Computed values

| Compound | Space group | Theory | High-frequency relative permittivity | min ω_opt(Γ) [cm⁻¹] | Maximum phonon frequency ω_max at Γ (with NAC) [cm⁻¹] | Wavenumber of the lowest infrared-active vibration [cm⁻¹] | Δn(0) |
|---|---|---|---|---|---|---|---|
| Ruddlesden-Popper Ca2MnO4 | I4_1/acd, No. 142 | PBEsol+U | 6.09 | 56 | 810 | 121 | 1.49 |